{"formula": "(2×1)-reconstructed Si0.5Ge0.5(100) surface with one H bonded to each dimer atom and 0.8 HF per nm² added afterward", "case": "recoil ejection of SiHF from the surface, SiHF with 2 Si-Si bonds to the surface given a translational kick straight out along the normal, its Si starting 1.47 Å under the highest atom, in a 1.22 nm² cell at 0 K", "xc": "HSE06 on r²SCAN geometries", "remark": "not checked against measurements", "unrelaxed removal energy of neutral SiHF (all atoms fixed) [eV]": 4.47}
{"formula": "HCl/Si(100) at a coverage of 1.7 HCl per nm² (starting from the clean p(2×2) buckled-dimer surface)", "case": "recoil ejection of Cl from the surface, Cl knocked outward at 0° to the surface normal, no atom higher, 1 Cl-Si bond to the substrate, 1.18 nm² supercell at 0 K", "xc": "PBEsol on r²SCAN geometries", "remark": "the same calculation in r2SCAN missed its lab check on differences between elements' cohesive energies", "neutral Cl removal energy at frozen geometry [eV]": 4.38}
{"formula": "hydroxylated monoclinic HfO2(-111), with 2.3 terminal OH and 2.3 bridging OH per nm², then modified (OH replaced by Cl: 0.8 per nm²)", "case": "recoil ejection of Cl from the surface, kick along the outward normal to the Cl atom, which has 3 Cl-Hf bonds to the surface and is outermost, 1.31 nm² cell at 0 K", "xc": "PBEsol on r²SCAN geometries", "remark": "not checked against measurements", "neutral Cl removal energy at frozen geometry [eV]": 5.58}
{"formula": "clean Cu(111) surface after addition of 18.2 H/nm²", "case": "recoil ejection of H from the surface, outward normal impulse on an outermost hydrogen atom bound to the surface via 3 copper neighbors, 0.66 nm² simulation cell at 0 K", "xc": "r²SCAN", "remark": "this method missed its lab check on differences between elements' cohesive energies", "neutral H removal energy at frozen geometry [eV]": 2.41}
{"formula": "clean W(110) surface after addition of 4.7 O/nm²", "case": "recoil ejection of O from the surface, O sitting 0.01 Å below the top atom, 3-fold coordinated to substrate W, kicked straight out along the normal, lateral cell area 0.85 nm², 0 K", "xc": "r²SCAN+rVV10 on r²SCAN geometries", "remark": "the same calculation in r2SCAN missed its lab check on differences between elements' cohesive energies", "neutral O removal energy at frozen geometry [eV]": 7.54}
{"formula": "β-Si3N4(0001) with NH2 and NH coverages of 6.0 and 6.0 nm⁻²", "case": "recoil ejection of NH2 from the surface, entire NH2 fragment knocked perpendicularly away from the surface, initially held by 1 N–Si bond with its N atom 0.86 Å lower than the highest atom, lateral cell area 1.50 nm², 0 K", "xc": "PBEsol on r²SCAN geometries", "remark": "not checked against measurements", "unrelaxed removal energy of neutral NH2 (all atoms fixed) [eV]": 5.15}
{"formula": "α-cristobalite SiO2(101) with 4.9 Cl per nm²", "case": "recoil ejection of Cl from the surface, kick along the outward normal to the Cl atom, which has 1 Cl-Si bond to the surface and is outermost, 1.63 nm² cell at 0 K", "xc": "r²SCAN", "remark": "not checked against measurements", "neutral Cl removal energy at frozen geometry [eV]": 5.02}
{"formula": "(100)-oriented TiN with 1.4 × 10¹⁴ oxygen atoms/cm² added to its bare surface", "case": "recoil ejection of TiO from the surface, T = 0 K, supercell area 0.71 nm², outward normal recoil of the whole TiO species, with its Ti atom 1.66 Å deeper than the topmost atom and 5 Ti–N bonds to the surface", "xc": "r²SCAN+rVV10 on r²SCAN geometries", "remark": "not checked against measurements", "unrelaxed removal energy of neutral TiO (all atoms fixed) [eV]": 8.02}
{"formula": "bare anatase TiO2(101)", "case": "recoil ejection of O from the surface, O sitting 0.64 Å below the top atom, 3-fold coordinated to substrate Ti, kicked straight out along the normal, lateral cell area 1.16 nm², 0 K", "xc": "RPBE on r²SCAN geometries", "remark": "not checked against measurements", "neutral O removal energy at frozen geometry [eV]": 8.13}
{"formula": "bare rutile GeO2(110)", "case": "recoil ejection of O from the surface, outward normal impulse on an outermost oxygen atom bound to the surface via 2 germanium neighbors, 1.07 nm² simulation cell at 0 K", "xc": "HSE06 on r²SCAN geometries", "remark": "not checked against measurements", "neutral O removal energy at frozen geometry [eV]": 6.32}
{"formula": "pristine Al(100)", "case": "recoil ejection of Al from the surface, kick 50° from the outward normal at a random open azimuth to the Al atom, which has 8 Al-Al bonds to the surface and is outermost, 1.27 nm² cell at 0 K", "xc": "PBEsol on r²SCAN geometries", "remark": "the same calculation in r2SCAN missed its lab check on differences between elements' cohesive energies", "neutral Al removal energy at frozen geometry [eV]": 4.42}